DFT results

| Formula | Space group | Method | Remark | Magnetic moment per atom [μB per atom] |
|---|---|---|---|---|
| F6HfRb2 | P-3m1, no. 164 | r²SCAN | - | 0.00 |
| gamma-Ti3O5 | C2/c | r2SCAN+U | the magnetic order is undecided | 0.25 |